NaSn3SbTe5 (R3m) by HSE06 hybrid DFT => calculated band gap 0.36 eV
Sc3SbO (Pm-3m) by r2SCAN+rVV10 => volume 17.2 Å³ per atom
Zr₂Ni₃ (Fdd2) by r2SCAN meta-GGA => resistivity at 300 K of a square wire 8 nm wide in r2SCAN, with any correction for spin-orbit coupling 99.9 μΩ cm, Drude lifetime of the electrons at 300 K in r2SCAN, with any correction for spin-orbit coupling 10.4 fs, phonon-limited resistivity at 77 K by Ziman's formula in r2SCAN, with any correction for spin-orbit coupling 15.95 μΩ cm, plasma energy in r2SCAN, with any correction for spin-orbit coupling 2.22 eV, rise of the phonon-limited resistivity with temperature at 300 K 0.358 % per K, ratio of the highest to the lowest resistivity by direction in r2SCAN, with any correction for spin-orbit coupling 1.64
Mg₂HgTe₃ (Cc) by an optimally tuned hybrid with spin-orbit coupling => calculated band gap 2.22 eV